Computed values

With HSE06, we obtain for a neutral Al_Sb center in monoclinic Al6P2As3Sb in Pm (calculated in a cell of 72 atoms) a calculated widest DOS gap near the Fermi level EF of 0.709 eV and a calculated E_LUMO − E_HOMO of 0.709 eV.
With LDA, we obtain for triclinic K2Al2Se3S in P1 (remark: doubtful: it includes the strain energy of another functional's geometry) a formation energy of -1.16 eV per atom.
Calculations on Li substituting for Al in zinc-blende AlAs in F-43m (1 in 16) with r2SCAN yield an a-axis length of 5.685 angstrom, an average distance from the impurity site to the 4 nearest atoms of 2.519 angstrom and a ΔV/V (per-atom volumes) of 0.365 %.
Calculations on the trigonal RbGeVCl6(11-20) surface in P312 (d_slab = 6.5 Å) with HLE16 yield an E_vac − E_VBM of 7.78 eV.